Computed values

| Formula | Symmetry | System | Functional | Remark | Total magnetic moment per atom [μ_B/atom] |
|---|---|---|---|---|---|
| tetragonal Cu1 Fe1 O3 Se1 Sr2 | No. 129 | - | SOGGA | - | 0.54 |
| tetragonal Al1 Ge1 Mn2 | No. 123 | - | DFT (LDA) | - | 0.66 |
| hexagonal Fe6 Ga1 Ge1 | No. 187 | -1% biaxial strain in the (0001) plane | DFT-PBEsol | - | 1.55 |
| orthorhombic Al1 O3 Ti1 | No. 62 | +3% biaxial strain in the (001) plane | DFT-r2SCAN | - | 0.20 |
| WCo3 | P-6m2 | - | rVV10 | - | 0.98 |
| tetragonal Co1 Ir1 Os4 Si2 | No. 115 | on the lattice of Mo4IrCoSi2 | DFT-r2SCAN | - | 0.50 |
| monoclinic Ag2 Ba1 F8 Ir1 | No. 10 | - | DFT-HSE06 | - | 0.08 |
| tetragonal Au3 Ni4 | No. 139 | spins ferromagnetic | DFT (LDA) | - | 0.27 |
| monoclinic C2 Cr1 Fe1 Na6 O14 Si2 | No. 6 | +0.75% shear strain between [010] and [100] | r2SCAN+rVV10 | not the ground state | 0.31 |
| PuS | Pm-3m | - | DFT-r2SCAN | - | 2.99 |
| UGeS | P4/nmm | - | rVV10 | - | 0.73 |
| orthorhombic Al3 Co2 Ni3 | No. 38 | at 10 GPa | DFT-PBEsol | - | 0.12 |